HSE06 ΔSCF on r²SCAN geometries gives a Zn atom (neighbours O at 1.90, 1.99, 2.02, 2.21 and 2.36 Å; nearest metal Ga at 2.78 Å) in amorphous InGaZnO4 with a low mass density of 5.53 g cm⁻³ (pristine structure from quench run 5) (remark: not checked against measurements; a learned potential made the glass) a Zn 2p core-level binding energy shift relative to the Zn average in the defect-free film of 0.10 eV.